First-principles data

| crystal | case | functional | remark | result |
|---|---|---|---|---|
| Si(100) (2×1) reconstructed surface with every dimer atom capped by one Cl | reaction Ru(PhEt)(Et-chd) → Ru(PhEt)* + Et-chd (Ru(PhEt)(Et-chd) = (1-ethyl-1,4-cyclohexadiene)(ethylbenzene)ruthenium), 1.18 nm² of surface per supercell | rev-vdW-DF2//r2SCAN+rVV10 | r2SCAN+rVV10 missed its lab check on barriers; a lower path may exist; a spin crossing wasn't calculated; an electron probably moves on adsorption; crowded by its periodic images | reaction barrier from the adsorbed state 2.05 eV |
| hydroxylated monoclinic ZrO2(-111), with 4.5 bridging OH per nm², carrying the product of O-H* + MoO2(acac)2 → O-MoO2(acac)* + Hacac | reaction MoO2(acac)* + H2 → MoHO(OH)(acac)*, 1.33 nm² of surface per supercell | HSE06-D3(BJ)//r2SCAN+rVV10 | not checked against measurements | reaction barrier from the adsorbed state 1.48 eV; E_TS − E(separated reactants) 1.29 eV; reaction energy from the separated reactants to the adsorbed products 0.28 eV |
| a-HfO2 with a surface OH coverage of 6.7 per nm² | reaction O-H* + GaCl3 → O-GaCl2* + HCl, 1.19 nm² of surface per supercell | HSE06-D3(BJ)//r2SCAN+rVV10 | r2SCAN+rVV10 missed its lab check on barriers; a lower path may exist; includes a surface proton's move; one patch of a glass that a learned potential made; the products lie above the transition state; the saddle covers only an earlier part of the step | reaction barrier from the adsorbed state 1.18 eV |
| bare ruthenium(10-10) | reaction Hf(NMe2)4 → C8H23HfN4* + H* (by C-H scission; Hf(NMe2)4 = tetrakis(dimethylamido)hafnium) at a full inhibitor layer of aniline (bound by aniline → C6H6N* + ½ H2; 3.3 per nm²), 0.92 nm² of surface per supercell | optB88-vdW//r2SCAN+rVV10 | not checked against measurements; an unconfirmed saddle; crowded by its periodic images; its electronic state is in doubt; r2SCAN+rVV10's magnetism here may be an artefact; the inhibitors move aside, over an unknown barrier | reaction barrier from the adsorbed state 1.95 eV |